Computed values

Crystal  Symmetry  Case  Theory  Remark  ΔE_sub [eV]
Ca5SbP2  Fmmm  C substituting for P, 1 in 8  r²SCAN  -  4.23
In7N6As  P1  oxygen on the nitrogen site (O_N) (site 3 of 6), on 1 of 12 sublattice sites  r²SCAN  -  -2.31
SrHg2In2  I4/mmm  cadmium on the indium site (Cd_In), on 1 of 10 sublattice sites  r²SCAN  -  0.09
TaTe4  Cccm  chromium on the tantalum site (Cr_Ta), on 1 of 8 sublattice sites  PBEsol  -  1.41
Sr2AgCu3P4  C222  gold on the copper site (Au_Cu) (5-fold site), on 1 of 9 sublattice sites  PBEsol  -  0.29
In6NPAs4  C2  cadmium on the indium site (Cd_In) (site 3 of 3), on 1 of 24 sublattice sites  PBEsol  -  0.81
ScCoAl5  P4/mmm  Mn substituting for Co, 1 in 4  r²SCAN  -  1.42
Au5In  P4/mmm  zinc on the gold site (Zn_Au) (next to 9 Au and 1 In), on 1 of 20 sublattice sites  r²SCAN  -  -0.26
YRu2CP  C2/c  calcium on the yttrium site (Ca_Y), on 1 of 6 sublattice sites  BEEF-vdW  doubtful: it includes the strain energy of another functional's geometry  1.01
huntite-type TbAl3B4O12  -  chlorine on the oxygen site (Cl_O) (site 1 of 3), on 1 of 24 sublattice sites  r²SCAN  -  6.94
Ba2NH  P-3m1  sulfur on the nitrogen site (S_N), on 1 of 9 sublattice sites  SevenNet-l3i5 (machine-learned potential)  -  -2.75
ordered Mg0.375Zn0.625O  R3m  antimony on the magnesium site (Sb_Mg) (site 3 of 3), on 1 of 9 sublattice sites  LDA  doubtful: it includes the strain energy of another functional's geometry  5.91